{"compound": "Ag7Al", "space_group": "I4/mmm", "system": "(100) surface, 6.1 Å film", "method": "DFT-LDA", "density of states N(E) averaged over approximately EF ± 0.2 eV [states/eV per atom]": 0.314}
{"compound": "WIrCo₂", "space_group": "#63", "method": "GGA-PBEsol", "density of states N(E) averaged over approximately EF ± 0.2 eV [states/eV per atom]": 0.787, "DOS spin polarization near EF [%]": 2.74, "G_VRH [GPa]": 163.5, "Young's modulus E in the Hill approximation [GPa]": 420.7, "maximum local spin moment [Bohr magnetons]": 0.293, "VRH Poisson's ratio": 0.287}
{"compound": "(100) Ag₂In₃ surface", "space_group": "#12", "system": "9.0 Å thick layer", "method": "GGA-PBEsol", "remark": "doubtful", "density of states N(E) averaged over approximately EF ± 0.2 eV [states/eV per atom]": 0.393}
{"compound": "(001) ZrWSi surface", "space_group": "#62", "system": "8.2 Å thick layer", "method": "MGGAC", "density of states N(E) averaged over approximately EF ± 0.2 eV [states/eV per atom]": 0.680}
{"compound": "Rh3Cu", "space_group": "P-6m2", "method": "r2SCAN-L", "density of states N(E) averaged over approximately EF ± 0.2 eV [states/eV per atom]": 1.501, "average Fermi velocity [10⁵ m/s]": 3.090}
{"compound": "(100) MgZrRh surface", "space_group": "#129", "system": "9.7 Å thick layer", "method": "r2SCAN+D3(BJ)-ATM", "density of states N(E) averaged over approximately EF ± 0.2 eV [states/eV per atom]": 0.562}
{"compound": "RhNi₃", "space_group": "#221", "method": "PBEsol+SOC", "density of states N(E) averaged over approximately EF ± 0.2 eV [states/eV per atom]": 1.721, "maximum local spin moment [Bohr magnetons]": 0.645, "largest orbital moment magnitude on any atom [Bohr magnetons]": 0.050}
{"compound": "(010) CrPdAs surface", "space_group": "#62", "system": "5.7 Å thick layer", "method": "r2SCAN meta-GGA", "density of states N(E) averaged over approximately EF ± 0.2 eV [states/eV per atom]": 0.620, "DOS spin polarization near EF [%]": 4.46, "maximum local spin moment [Bohr magnetons]": 3.682}
{"compound": "(110) CrTaC₂ surface", "space_group": "#123", "system": "6.5 Å thick layer", "method": "r2SCAN+SOC", "density of states N(E) averaged over approximately EF ± 0.2 eV [states/eV per atom]": 0.501, "maximum local spin moment [Bohr magnetons]": 2.647, "largest orbital moment magnitude on any atom [Bohr magnetons]": 0.009}
{"compound": "Sc2RuZn4", "space_group": "P4/nmm", "system": "(100) surface, 13.4 Å film", "method": "GGA-PBEsol", "density of states N(E) averaged over approximately EF ± 0.2 eV [states/eV per atom]": 0.332}
{"compound": "(110) HfAuCuIn surface", "space_group": "#216", "system": "9.2 Å thick layer", "method": "HSE06 hybrid DFT", "density of states N(E) averaged over approximately EF ± 0.2 eV [states/eV per atom]": 0.340}
{"compound": "(010) Ca₂Ir₂InSn₃ surface", "space_group": "#8", "system": "10.8 Å thick layer", "method": "DFT-LDA", "density of states N(E) averaged over approximately EF ± 0.2 eV [states/eV per atom]": 0.592}
{"compound": "(001) Sc₂SiSe surface", "space_group": "#63", "system": "3.7 Å thick layer", "method": "DFT-LDA", "density of states N(E) averaged over approximately EF ± 0.2 eV [states/eV per atom]": 1.238}
{"compound": "(10-10) RuCoNi₂ surface", "space_group": "#166", "system": "5.9 Å thick layer", "method": "HSE06 hybrid DFT", "density of states N(E) averaged over approximately EF ± 0.2 eV [states/eV per atom]": 0.263, "DOS spin polarization near EF [%]": -19.67, "maximum local spin moment [Bohr magnetons]": 2.245}
{"compound": "Pu₂Rh₂In", "space_group": "#127", "method": "r2SCAN meta-GGA", "density of states N(E) averaged over approximately EF ± 0.2 eV [states/eV per atom]": 1.230, "DOS spin polarization near EF [%]": 65.23, "maximum local spin moment [Bohr magnetons]": 4.674}
{"compound": "(11-20) Ti₂ZrMoC₄ surface", "space_group": "#160", "system": "4.7 Å thick layer", "method": "HSE06 hybrid DFT", "density of states N(E) averaged over approximately EF ± 0.2 eV [states/eV per atom]": 0.340}
{"compound": "(100) Ti₅In₂Sn surface", "space_group": "#139", "system": "10.3 Å thick layer", "method": "GGA-PBEsol", "density of states N(E) averaged over approximately EF ± 0.2 eV [states/eV per atom]": 1.154}
{"compound": "SrRhBi", "space_group": "P21/m", "system": "(010) surface, 6.8 Å film", "method": "r2SCAN meta-GGA", "density of states N(E) averaged over approximately EF ± 0.2 eV [states/eV per atom]": 0.859}
{"compound": "Ni₃GeTe₂", "space_group": "#194", "system": "2D sheet, number of layers: 2", "method": "rVV10", "density of states N(E) averaged over approximately EF ± 0.2 eV [states/eV per atom]": 0.658}
{"compound": "(100) TiIn surface", "space_group": "#51", "system": "9.7 Å thick layer", "method": "r2SCAN+SOC", "density of states N(E) averaged over approximately EF ± 0.2 eV [states/eV per atom]": 1.292}
{"compound": "Ti₃Sb", "space_group": "#221", "method": "r2SCAN meta-GGA", "density of states N(E) averaged over approximately EF ± 0.2 eV [states/eV per atom]": 1.309, "average Fermi velocity [10⁵ m/s]": 2.415}
{"compound": "(10-11) CoNi surface", "space_group": "#164", "system": "4.1 Å thick layer", "method": "r2SCAN meta-GGA", "density of states N(E) averaged over approximately EF ± 0.2 eV [states/eV per atom]": 1.018, "DOS spin polarization near EF [%]": -72.18, "maximum local spin moment [Bohr magnetons]": 2.071}
{"compound": "HfZr₂Rh₃", "system": "thin (001)-oriented layer, ~15 Å thick, indexed on the ordered crystal's axes, outermost Rh replaced by Ir", "method": "rev-vdW-DF2", "density of states N(E) averaged over approximately EF ± 0.2 eV [states/eV per atom]": 0.486}
{"compound": "(001) ZrTa₈Nb₂ surface", "space_group": "#12", "system": "21.4 Å thick layer", "method": "GGA-PBEsol", "density of states N(E) averaged over approximately EF ± 0.2 eV [states/eV per atom]": 1.331}
{"compound": "MoPt₅Cu₄", "space_group": "#123", "method": "HSE06 hybrid DFT", "density of states N(E) averaged over approximately EF ± 0.2 eV [states/eV per atom]": 0.450}
{"compound": "Ti2V2C3", "space_group": "C2/m", "system": "(010) surface, 4.5 Å film", "method": "HISS", "density of states N(E) averaged over approximately EF ± 0.2 eV [states/eV per atom]": 0.390}
{"compound": "BaPd₂Ga", "space_group": "#194", "method": "HSE06 hybrid DFT", "density of states N(E) averaged over approximately EF ± 0.2 eV [states/eV per atom]": 0.411}
{"compound": "(110) Hf₅CoZn₄ surface", "space_group": "#123", "system": "6.8 Å thick layer", "method": "DFT-LDA", "density of states N(E) averaged over approximately EF ± 0.2 eV [states/eV per atom]": 1.019}
{"compound": "(100) YNi₂Sb₂ surface", "space_group": "#129", "system": "6.5 Å thick layer", "method": "HSE06 hybrid DFT", "remark": "doubtful", "density of states N(E) averaged over approximately EF ± 0.2 eV [states/eV per atom]": 0.328}
{"compound": "(100) TaPd₈ surface", "space_group": "#139", "system": "8.2 Å thick layer", "method": "GGA-PBEsol", "density of states N(E) averaged over approximately EF ± 0.2 eV [states/eV per atom]": 1.056}
{"compound": "HfTi₄C₂N₃", "space_group": "#12", "method": "GGA-PBEsol", "density of states N(E) averaged over approximately EF ± 0.2 eV [states/eV per atom]": 0.324, "G_VRH [GPa]": 198.9, "Young's modulus E in the Hill approximation [GPa]": 481.7, "VRH Poisson's ratio": 0.211, "longitudinal acoustic velocity (polycrystalline average) [km/s]": 8.672, "transverse wave speed cT in a polycrystalline solid [km/s]": 5.247}
{"compound": "Nb4O5", "space_group": "P42/nmc", "system": "(001) surface, 9.6 Å film", "method": "BLYP", "density of states N(E) averaged over approximately EF ± 0.2 eV [states/eV per atom]": 0.384}